Computed values

crystal, space group, system, method, remark, surface energy [J/m²]
tetragonal Rb₄OBr₂, "I4/mmm, No. 139", "(100)-oriented surface, d_slab = 10.8 Å", HSE06 hybrid DFT, -, 0.14
Co2PtNi2Al5, P4/mmm, "(110) surface, 4.0 Å film", vdW-DF2, doubtful: it includes the strain energy of another functional's geometry, 1.29
rhombohedral FeRh₄Si₂, "R-3m, No. 166", "(0001)-oriented surface, d_slab = 6.6 Å", SOGGA, doubtful: it includes the strain energy of another functional's geometry, 2.06
orthorhombic ZrCuSi, "Pnma, No. 62", "(001)-oriented surface, d_slab = 3.6 Å", r2SCAN meta-GGA, -, 2.09
monoclinic PtNiGa, "C2/m, No. 12", "(110)-oriented surface, d_slab = 10.2 Å", MACE-MPA-0 (machine-learned potential), -, 1.60
tetragonal KCuFCl₂, "I4/mcm, No. 140", "(100)-oriented surface, d_slab = 13.9 Å", HSE06 hybrid DFT, doubtful: it includes the strain energy of another functional's geometry, 0.14
tetragonal Co₂PtAl₃, "P4/mmm, No. 123", "(101)-oriented surface, d_slab = 10.7 Å", MACE-MPA-0 (machine-learned potential), -, 2.15
Ca2PtO4, Pbam, "(100) surface, 11.4 Å film", MACE-MPA-0+D3(BJ) (machine-learned potential), -, 2.01